formula	space group	theory	formation energy [eV per atom]
CdHg3SeTe3	Pmm2, No. 25	MACE-MPA-0 (machine-learned potential)	-0.28
PtNiRuSi6	Imm2, No. 44	PBEsol	-0.48